Task: estimate the ωB97M-V//PBE0-D3(BJ) result for the gas-phase reaction ZnH(SMe) → Zn + MeSH (remark: not checked against measurements).
Answer: ΔH_rxn at 298 K 58.8 kJ mol⁻¹, free energy change ΔG for the reaction at 298 K, 1 bar 28 kJ mol⁻¹, free energy change ΔG for the reaction at 500 K, 1 bar 7 kJ mol⁻¹ and free energy change ΔG for the reaction at 700 K, 1 bar -14 kJ mol⁻¹